DFT results

[LDA] HgCu2GeS2Te2 (No. 42), on the lattice of Cu2HgSnS2Te2: DOS near E_F (about ±0.2 eV) = 0.153 states/eV per atom
[HSE06] AgLa3Mg2 (No. 123): DOS near E_F (about ±0.2 eV) = 0.782 states/eV per atom
[WC] InAu3 (No. 139): DOS near E_F (about ±0.2 eV) = 0.316 states/eV per atom
[TM] ZrC (zirconium carbide) (No. 191): DOS near E_F (about ±0.2 eV) = 0.414 states/eV per atom
[BLYP] Hf2Zr2Al3 (P6/mmm): DOS near E_F (about ±0.2 eV) = 0.546 states/eV per atom
[LDA] CdIn5 (P4/mmm): DOS near E_F (about ±0.2 eV) = 0.438 states/eV per atom
[PBEsol] PbCoRuO6 (No. 149): DOS near E_F (about ±0.2 eV) = 0.410 states/eV per atom, spin polarization ratio near the Fermi energy = 44.20 %, arithmetic mean of the Voigt and Reuss shear moduli = 51.34 GPa, VRH-averaged elastic modulus E = 129.3 GPa, C11 = 236.7 GPa, C12 = 107.8 GPa
[r²SCAN+SOC] ZnZr4Mg (No. 123): DOS near E_F (about ±0.2 eV) = 0.899 states/eV per atom
[rev-vdW-DF2] SnIn2Ca3 (No. 65) (remark: doubtful): DOS near E_F (about ±0.2 eV) = 0.398 states/eV per atom
[LDA] ZnBa2 (No. 38), on the lattice of Ba2Au: DOS near E_F (about ±0.2 eV) = 0.983 states/eV per atom, avg. Fermi velocity v_F = 2.563 10⁵ m/s, free-carrier plasma energy averaged over all directions = 1.777 eV, (ρλ)_avg over directions = 46.58 10⁻¹⁶ Ω m²
[LDA] Ag4CaP2 (No. 65), -0.8% biaxial strain in the (001) plane: DOS near E_F (about ±0.2 eV) = 0.261 states/eV per atom
[OFR2] FeCr2S4 (iron chromium sulfide) (No. 12), -2.4% biaxial strain in the (001) plane, other dimensions held: DOS near E_F (about ±0.2 eV) = 0.599 states/eV per atom
[LDA] RhScSi (No. 189): DOS near E_F (about ±0.2 eV) = 0.382 states/eV per atom
[MS2] AgTi3N (No. 194): DOS near E_F (about ±0.2 eV) = 0.781 states/eV per atom
[LDA] Al2CuMo3 (No. 10): DOS near E_F (about ±0.2 eV) = 0.549 states/eV per atom
[r2SCAN] B19 RhMo, +3% shear strain between [100] and [001]: DOS near E_F (about ±0.2 eV) = 0.729 states/eV per atom, avg. Fermi velocity v_F = 5.195 10⁵ m/s, E_strain = 4.069 meV per atom, stress in shear = 3.318 GPa
[r²SCAN+rVV10] PbNi2Sc (No. 225): DOS near E_F (about ±0.2 eV) = 0.581 states/eV per atom, avg. Fermi velocity v_F = 4.209 10⁵ m/s
[r2SCAN] CrSe2 (P-3m1): DOS near E_F (about ±0.2 eV) = 0.498 states/eV per atom, avg. Fermi velocity v_F = 4.644 10⁵ m/s, spin polarization ratio near the Fermi energy = 52.69 %, max. atomic spin moment m_s = 2.762 μ_B
[AM05] CaBa3 (No. 225): DOS near E_F (about ±0.2 eV) = 1.647 states/eV per atom
[HSE06] Al4TiSc (No. 216), on the lattice of ScHfAl4: DOS near E_F (about ±0.2 eV) = 0.379 states/eV per atom
[HSE06] RbCsO6 (Cmmm): DOS near E_F (about ±0.2 eV) = 0.807 states/eV per atom
[PBEsol] MnNi2Al (Fm-3m): DOS near E_F (about ±0.2 eV) = 0.677 states/eV per atom, avg. Fermi velocity v_F = 4.257 10⁵ m/s, spin polarization ratio near the Fermi energy = -32.80 %, max. atomic spin moment m_s = 3.251 μ_B
[LDA] HgAg2SiSe3Te (No. 8): DOS near E_F (about ±0.2 eV) = 0.059 states/eV per atom
[OFR2] Sn3AuNi4 (No. 123), on the lattice of Ni4AuGa3: DOS near E_F (about ±0.2 eV) = 0.376 states/eV per atom
[HSE06] NbTa2 (No. 139): DOS near E_F (about ±0.2 eV) = 1.093 states/eV per atom, avg. Fermi velocity v_F = 6.009 10⁵ m/s
[PBEsol] Ga2InSbAs4 (No. 25): DOS near E_F (about ±0.2 eV) = 0.326 states/eV per atom
[PBEsol] Al4Co (No. 139): DOS near E_F (about ±0.2 eV) = 0.431 states/eV per atom, free-carrier plasma energy averaged over all directions = 6.498 eV, ħω_p,ab = 6.796 eV, ħω_p,c = 5.858 eV, (ρλ)_avg over directions = 9.627 10⁻¹⁶ Ω m², ρλ figure of merit for basal-plane transport = 9.213 10⁻¹⁶ Ω m²
[r2SCAN] NbHfBN (No. 160): DOS near E_F (about ±0.2 eV) = 0.353 states/eV per atom, avg. Fermi velocity v_F = 5.822 10⁵ m/s, free-carrier plasma energy averaged over all directions = 5.474 eV, ħω_p,ab = 5.594 eV, ħω_p,c = 5.226 eV, (ρλ)_avg over directions = 10.29 10⁻¹⁶ Ω m²
[HSE12s+SOC] Al3Ga2NiSc3 (No. 189): DOS near E_F (about ±0.2 eV) = 0.233 states/eV per atom
[LDA] MgMnNi4Au2N2 (I4/mmm), -2% biaxial strain in the (100) plane (remark: not the ground state): DOS near E_F (about ±0.2 eV) = 0.536 states/eV per atom, spin polarization ratio near the Fermi energy = -2.04 %, max. atomic spin moment m_s = 2.936 μ_B
[AM05] AlCuTi (No. 129), on the lattice of VCuAl: DOS near E_F (about ±0.2 eV) = 0.806 states/eV per atom
[HSE06] Ni4ZrMg (No. 216): DOS near E_F (about ±0.2 eV) = 0.420 states/eV per atom